Simulation summary

With r²SCAN, we obtain for CsHoZnTe3 (space group Cmcm) a r2SCAN-BTE phonon thermal conductivity at 300 K, maximised over all directions of 1.48 W/m·K.
With r²SCAN, we obtain for CuAlSeS (space group I2$_{1}$2$_{1}$2$_{1}$) a r2SCAN-BTE phonon thermal conductivity at 300 K, maximised over all directions of 5.19 W/m·K.
Calculations on Hg2CdTe2S (space group Imm2) (temperature: 300) with r2SCAN+rVV10 (remark: without scattering by electrons) yield a r2SCAN-BTE phonon thermal conductivity at 300 K, maximised over all directions of 0.63 W/m·K, a direction-averaged phonon thermal conductivity of the isotopically pure crystal at 300 K from the Boltzmann transport equation with r2SCAN of 0.51 W/m·K, a lattice thermal conductivity along the a axis at 300 K from the Boltzmann transport equation with r2SCAN of 0.63 W/m·K, a lattice thermal cond. κ$_{latt}$ ∥ b (T = 300 K, r2SCAN, Boltzmann eq.) of 0.41 W/m·K and a lattice thermal conductivity along [001] at 300 K obtained by solving the BTE with r2SCAN force constants of 0.48 W/m·K.
With r²SCAN, we obtain for MgZrO$_{3}$ (space group R-3) (temperature: 300) a r2SCAN-BTE phonon thermal conductivity at 300 K, maximised over all directions of 9.28 W/m·K, a direction-averaged phonon thermal conductivity of the isotopically pure crystal at 300 K from the Boltzmann transport equation with r2SCAN of 9.07 W/m·K, a 4-phonon to total scattering rate ratio for heat-carrying modes (phonon BTE, r2SCAN, 300 K) of 4.5 %, a r2SCAN BTE mean free path Λ$_{50}$ at 50% thermal conductivity accumulation at 300 K of 61.8 nm, a lattice thermal conductivity along the a axis at 300 K from the Boltzmann transport equation with r2SCAN of 8.76 W/m·K and a lattice thermal cond. κ$_{latt}$ ∥ b (T = 300 K, r2SCAN, Boltzmann eq.) of 8.76 W/m·K.
Calculations on Hg$_{3}$BeTe$_{4}$ (space group P-43m) with r2SCAN+rVV10 yield a r2SCAN-BTE phonon thermal conductivity at 300 K, maximised over all directions of 0.77 W/m·K.
Calculations on CaCo2O4 (space group Pnma) with r²SCAN yield a r2SCAN-BTE phonon thermal conductivity at 300 K, maximised over all directions of 49.51 W/m·K.
In experiments on AgGaTe2 (I-42d), the thermal conductivity is 1 W/(m K) (chalcopyrite, 300 K). With r²SCAN, we obtain for AgGaTe2 (space group I-42d) (temperature: 300) a r2SCAN-BTE phonon thermal conductivity at 300 K, maximised over all directions of 1.73 W/m·K, a direction-averaged phonon thermal conductivity of the isotopically pure crystal at 300 K from the Boltzmann transport equation with r2SCAN of 1.73 W/m·K, a 4-phonon to total scattering rate ratio for heat-carrying modes (phonon BTE, r2SCAN, 300 K) of 24.0 %, a r2SCAN BTE mean free path Λ$_{50}$ at 50% thermal conductivity accumulation at 300 K of 72.9 nm, a lattice thermal conductivity along the a axis at 300 K from the Boltzmann transport equation with r2SCAN of 1.73 W/m·K and a lattice thermal cond. κ$_{latt}$ ∥ b (T = 300 K, r2SCAN, Boltzmann eq.) of 1.73 W/m·K.
With r²SCAN, we obtain for Rb$_{2}$PbO$_{3}$ (space group Cmc2$_{1}$) a r2SCAN-BTE phonon thermal conductivity at 300 K, maximised over all directions of 1.67 W/m·K and a lattice thermal conductivity enhancement on isotopic purification at 300 K (r2SCAN) of 0.18 %.
Calculations on Tl$_{2}$Cu$_{2}$HfS$_{4}$ (space group C2/m) with r²SCAN yield a r2SCAN-BTE phonon thermal conductivity at 300 K, maximised over all directions of 1.26 W/m·K.
Calculations on In$_{3}$AlP$_{4}$ (space group P-43m) with r2SCAN+rVV10 yield a r2SCAN-BTE phonon thermal conductivity at 300 K, maximised over all directions of 37.70 W/m·K.
With r²SCAN, we obtain for LuMoO$_{4}$ (space group P-1) (temperature: 300) a r2SCAN-BTE phonon thermal conductivity at 300 K, maximised over all directions of 9.81 W/m·K, a direction-averaged phonon thermal conductivity of the isotopically pure crystal at 300 K from the Boltzmann transport equation with r2SCAN of 7.80 W/m·K, a 4-phonon to total scattering rate ratio for heat-carrying modes (phonon BTE, r2SCAN, 300 K) of 3.7 %, a r2SCAN BTE mean free path Λ$_{50}$ at 50% thermal conductivity accumulation at 300 K of 42.6 nm, a lattice thermal conductivity along the a axis at 300 K from the Boltzmann transport equation with r2SCAN of 8.39 W/m·K and a lattice thermal cond. κ$_{latt}$ ∥ b (T = 300 K, r2SCAN, Boltzmann eq.) of 7.94 W/m·K.
Calculations on Lu$_{2}$Hf$_{2}$O$_{7}$ (space group C2/m) with r²SCAN yield a r2SCAN-BTE phonon thermal conductivity at 300 K, maximised over all directions of 4.65 W/m·K.
Calculations on YSc$_{2}$N$_{3}$ (space group P-3m1) with r²SCAN yield a r2SCAN-BTE phonon thermal conductivity at 300 K, maximised over all directions of 16.41 W/m·K, a direction-averaged phonon thermal conductivity of the isotopically pure crystal at 300 K from the Boltzmann transport equation with r2SCAN of 15.89 W/m·K, a 4-phonon to total scattering rate ratio for heat-carrying modes (phonon BTE, r2SCAN, 300 K) of 5.5 %, a r2SCAN BTE mean free path Λ$_{50}$ at 50% thermal conductivity accumulation at 300 K of 39.7 nm, a lattice thermal conductivity along the a axis at 300 K from the Boltzmann transport equation with r2SCAN of 16.41 W/m·K and a lattice thermal cond. κ$_{latt}$ ∥ b (T = 300 K, r2SCAN, Boltzmann eq.) of 16.41 W/m·K.
With r2SCAN+rVV10, we obtain for Cs2P2S6 (space group Immm) a r2SCAN-BTE phonon thermal conductivity at 300 K, maximised over all directions of 1.08 W/m·K.
Calculations on BeCdGe$_{2}$Sb$_{4}$ (space group I-4) with r²SCAN yield a r2SCAN-BTE phonon thermal conductivity at 300 K, maximised over all directions of 12.79 W/m·K.
Calculations on SrMg2Bi2 (space group P-3m1) with r2SCAN+rVV10 yield a r2SCAN-BTE phonon thermal conductivity at 300 K, maximised over all directions of 5.71 W/m·K.
With r²SCAN, we obtain for BaTa$_{8}$O$_{14}$ (space group Pbam) a r2SCAN-BTE phonon thermal conductivity at 300 K, maximised over all directions of 11.63 W/m·K.
Calculations on Mg4Nb2O9 (space group P-3c1) with r²SCAN yield a r2SCAN-BTE phonon thermal conductivity at 300 K, maximised over all directions of 7.77 W/m·K.
With r²SCAN, we obtain for BeGeAs$_{2}$ (space group I-42d) a r2SCAN-BTE phonon thermal conductivity at 300 K, maximised over all directions of 46.36 W/m·K.
With r2SCAN+rVV10, we obtain for CaSn$_{4}$Te$_{5}$ (space group I4/mmm) a r2SCAN-BTE phonon thermal conductivity at 300 K, maximised over all directions of 1.73 W/m·K.
With r2SCAN+rVV10, we obtain for Al$_{2}$SiTe (space group I-42d) a r2SCAN-BTE phonon thermal conductivity at 300 K, maximised over all directions of 16.66 W/m·K and a κ$_{L}$ enhancement of the isotopically pure crystal over natural abundance at 300 K in r2SCAN with van der Waals interactions of 5.06 %.
With r2SCAN+rVV10, we obtain for CdZn4Te5 (space group I-4) (temperature: 300) a r2SCAN-BTE phonon thermal conductivity at 300 K, maximised over all directions of 8.33 W/m·K, a direction-averaged phonon thermal conductivity of the isotopically pure crystal at 300 K from the Boltzmann transport equation with r2SCAN of 8.30 W/m·K, a 4-phonon to total scattering rate ratio for heat-carrying modes (phonon BTE, r2SCAN, 300 K) of 17.9 %, a r2SCAN BTE mean free path Λ$_{50}$ at 50% thermal conductivity accumulation at 300 K of 248.9 nm, a lattice thermal conductivity along the a axis at 300 K from the Boltzmann transport equation with r2SCAN of 8.33 W/m·K and a lattice thermal cond. κ$_{latt}$ ∥ b (T = 300 K, r2SCAN, Boltzmann eq.) of 8.33 W/m·K.
Calculations on Bi4Al2S9 (space group P-3c1) with r2SCAN+rVV10 yield a r2SCAN-BTE phonon thermal conductivity at 300 K, maximised over all directions of 1.43 W/m·K.
With r²SCAN, we obtain for Y$_{3}$VO$_{6}$ (space group Cmc2$_{1}$) (temperature: 300) (remark: without scattering by spins) a r2SCAN-BTE phonon thermal conductivity at 300 K, maximised over all directions of 5.97 W/m·K, a direction-averaged phonon thermal conductivity of the isotopically pure crystal at 300 K from the Boltzmann transport equation with r2SCAN of 4.49 W/m·K, a lattice thermal conductivity along the a axis at 300 K from the Boltzmann transport equation with r2SCAN of 4.29 W/m·K, a lattice thermal cond. κ$_{latt}$ ∥ b (T = 300 K, r2SCAN, Boltzmann eq.) of 3.21 W/m·K and a lattice thermal conductivity along [001] at 300 K obtained by solving the BTE with r2SCAN force constants of 5.97 W/m·K.
Calculations on Li2BeSiO4 (space group Pc) with r²SCAN yield a r2SCAN-BTE phonon thermal conductivity at 300 K, maximised over all directions of 28.26 W/m·K.
With r²SCAN, we obtain for CaGeTe$_{2}$ (space group Pm) a r2SCAN-BTE phonon thermal conductivity at 300 K, maximised over all directions of 4.62 W/m·K.
With r²SCAN, we obtain for Bi2GeO5 (space group Cmc21) a r2SCAN-BTE phonon thermal conductivity at 300 K, maximised over all directions of 1.91 W/m·K.
With r²SCAN, we obtain for chalcopyrite-type ZnSnP$_{2}$ a r2SCAN-BTE phonon thermal conductivity at 300 K, maximised over all directions of 39.14 W/m·K.
With r²SCAN, we obtain for Ca2SiSe4 (space group Pnma) a r2SCAN-BTE phonon thermal conductivity at 300 K, maximised over all directions of 3.10 W/m·K and a lattice thermal conductivity enhancement on isotopic purification at 300 K (r2SCAN) of 2.44 %.
Calculations on RaNb$_{2}$O$_{3}$(PO$_{4}$)$_{2}$ (space group R-3c) with r²SCAN yield a r2SCAN-BTE phonon thermal conductivity at 300 K, maximised over all directions of 1.80 W/m·K.
Calculations on CuMgInTe$_{3}$ (space group Cm) with r2SCAN+rVV10 yield a r2SCAN-BTE phonon thermal conductivity at 300 K, maximised over all directions of 7.20 W/m·K.
With r²SCAN, we obtain for pyrochlore Lu$_{2}$Sn$_{2}$O$_{7}$ a r2SCAN-BTE phonon thermal conductivity at 300 K, maximised over all directions of 2.27 W/m·K.